{"formula": "third transition state in the aqueous cleavage of the Si-Sb bond of SiF3-SbH2 (a cluster model of antimony-doped silicon) by HF", "case": "3 further explicit waters, etchant at 1 mol/L, associative path; at this point: Si-Sb breaks and 2 H transfers", "xc": "B3LYP-D4/C-PCM", "Si-Sb bond distance (bond to the leaving group) [angstrom]": 2.709, "unsigned wavenumber of the imaginary mode [cm⁻¹]": 1135}
{"formula": "the second transition state in the aqueous cleavage of the Si-Sb bond of SiH2(OH)-SbH2 (a cluster model of antimony-doped silicon) by F⁻ with NH4⁺", "case": "3 further explicit waters, etchant at 1 mol/L, its parts already together, associative path; at this point: Si-Sb breaks", "xc": "B3LYP-D4/C-PCM", "Si-Sb bond distance (bond to the leaving group) [angstrom]": 3.611, "unsigned wavenumber of the imaginary mode [cm⁻¹]": 38}
{"formula": "the second intermediate in the aqueous cleavage of the Si-Sb bond of SiH2(OH)-SbH2 (a cluster model of antimony-doped silicon) by acid hydrolysis with H3O⁺", "case": "3 further explicit waters, etchant at 1 mol/L, associative path; at this point: adduct", "xc": "B3LYP-D4/C-PCM", "Si-Sb bond distance (bond to the leaving group) [angstrom]": 2.680}